{"formula": "Na2Si2O5 glass", "case": "one N2 molecule, at one cell's bottleneck, in a ring of 4 Na, 3 Si and 7 O atoms, centred 1.28 Å from the nearest atom of the undisturbed glass, closest contact N to Na 2.48 Å", "xc": "r2SCAN+rVV10", "remark": "a learned potential made the glass; bonds of the glass change; a lower path may be missing", "length of the hop over the barrier [Å]": 2.7, "largest net move of an atom of the glass in the hop over the barrier [Å]": 1.9, "barrier of that single hop from its shallower side (at coarser settings) [eV]": 0.28, "barrier of that single hop from its deeper side (at coarser settings) [eV]": 0.43}
{"formula": "MgSiO3 glass", "case": "one H2O molecule, at one cell's bottleneck, in a ring of 2 Mg, 5 Si and 7 O atoms, centred 1.75 Å from the nearest atom of the undisturbed glass, closest contact H to O 1.85 Å", "xc": "r2SCAN+rVV10", "remark": "a learned potential made the glass; for the intact gas, which may also react with the glass; one of the path's saddles is unconfirmed, so the barrier may be too low; a lower path may be missing", "length of the hop over the barrier [Å]": 2.1, "largest net move of an atom of the glass in the hop over the barrier [Å]": 0.3, "barrier of that single hop from its shallower side (at coarser settings) [eV]": 0.33, "barrier of that single hop from its deeper side (at coarser settings) [eV]": 1.00}
{"formula": "Ga2O3 glass", "case": "one Kr atom, at one cell's bottleneck, in a ring of 6 Ga and 6 O atoms, centred 1.96 Å from the nearest atom of the undisturbed glass, closest contact Kr to O 2.52 Å", "xc": "r2SCAN+rVV10", "remark": "a learned potential made the glass; bonds of the glass change; the barrier is only a lower bound for its path; a lower path may be missing", "length of the hop over the barrier [Å]": 1.9, "largest net move of an atom of the glass in the hop over the barrier [Å]": 1.9, "barrier of that single hop from its shallower side (at coarser settings) [eV]": 0.12, "barrier of that single hop from its deeper side (at coarser settings) [eV]": 1.36}
{"formula": "amorphous SiOₓ with x = 1.5 (modelled as Si44O66)", "case": "one Ar atom, at one cell's bottleneck, in a ring of 8 Si and 7 O atoms, centred 2.11 Å from the nearest atom of the undisturbed glass, closest contact Ar to O 2.58 Å", "xc": "r2SCAN+rVV10", "remark": "the glass is a bond-switching model", "length of the hop over the barrier [Å]": 4.4, "largest net move of an atom of the glass in the hop over the barrier [Å]": 0.2, "barrier of that single hop from its shallower side (at coarser settings) [eV]": 0.88, "barrier of that single hop from its deeper side (at coarser settings) [eV]": 1.02}
{"formula": "amorphous organosilicate dielectric (SiCOH) containing one -CH3 group per silicon atom (simulated as Si22C22O33H66)", "case": "one Cl2 molecule, one amorphous cell, at the diffusion path's bottleneck, nearest atom 1.17 Å from its center in the gas-free matrix, minimum penetrant–matrix distance Cl–H 2.51 Å", "xc": "r2SCAN+rVV10", "remark": "the glass is a bond-switching model; for the intact gas, which may also react with the glass; one of the path's saddles is unconfirmed, so the barrier may be too low; the top is approximate, as no saddle converged", "length of the hop over the barrier [Å]": 4.9, "largest net move of an atom of the glass in the hop over the barrier [Å]": 3.3, "barrier of that single hop from its shallower side (at coarser settings) [eV]": 0.25, "barrier of that single hop from its deeper side (at coarser settings) [eV]": 0.77}
{"formula": "low-density SiO2 glass", "case": "one CO2 molecule, diffusion bottleneck in a single cell, its center 2.91 Å from the closest atom of the guest-free glass, closest contact d(O···O) = 2.93 Å", "xc": "r2SCAN+rVV10", "remark": "the glass is a bond-switching model; one of the path's saddles is unconfirmed, so the barrier may be too low; the top is approximate, as no saddle converged", "length of the hop over the barrier [Å]": 1.6, "largest net move of an atom of the glass in the hop over the barrier [Å]": 0.5, "barrier of that single hop from its shallower side (at coarser settings) [eV]": 0.01, "barrier of that single hop from its deeper side (at coarser settings) [eV]": 0.09}
{"formula": "As2Se3 glass", "case": "one H2 molecule, one amorphous cell, at the diffusion path's bottleneck, nearest atom 1.52 Å from its center in the gas-free matrix, minimum penetrant–matrix distance H–Se 2.63 Å", "xc": "r2SCAN+rVV10", "remark": "a learned potential made the glass", "length of the hop over the barrier [Å]": 3.0, "largest net move of an atom of the glass in the hop over the barrier [Å]": 1.1, "barrier of that single hop from its shallower side (at coarser settings) [eV]": 0.11, "barrier of that single hop from its deeper side (at coarser settings) [eV]": 0.13}
{"formula": "TiSi2O6 glass", "case": "one Xe atom, at one cell's bottleneck, in a ring of 4 Ti, 4 Si and 8 O atoms, centred 1.75 Å from the nearest atom of the undisturbed glass, closest contact Xe to O 2.91 Å", "xc": "r2SCAN+rVV10", "remark": "a learned potential made the glass; bonds of the glass change", "length of the hop over the barrier [Å]": 5.7, "largest net move of an atom of the glass in the hop over the barrier [Å]": 0.9, "barrier of that single hop from its shallower side (at coarser settings) [eV]": 1.20, "barrier of that single hop from its deeper side (at coarser settings) [eV]": 2.13}